First-principles data

claudetite (As2O3) (P21/c), F on O's site
functional: the study of a defect (r²SCAN+rVV10, against HSE06's band edges)
defect formation energy for a midgap Fermi level, minimized over the allowed atomic chemical potentials: 1.24 eV

NaTa4Ni20Cu4Te4 (I4/mmm, No. 139)
functional: r²SCAN+rVV10
G-modulus: 46 GPa
E: 119 GPa

Ti8Nb3SbO26 (P1), (010) surface
functional: r²SCAN
E_ads (NH3, metal/metalloid ion site): -1.96 eV

Mg14Rh6IrCu21 (R-3, No. 148)
functional: RPBE
remark: +0.67 eV on another face
difference in adsorption energies ΔΔE_ads(OH − CO) at the RPBE level: 1.77 eV